Computed values

Within PBEsol on rescaled r²SCAN geometries, one O atom captured by the N monovacancy in HfN in Fm-3m (O coordinated by 6 Hf, vacancy formation energy included, O referenced to O2 gas and removed N to elemental N) (remark: not checked against measurements) is found to have an E_sol (no ZPE) of -0.92 eV and a solution energy including r2SCAN zero-point energy of -0.90 eV.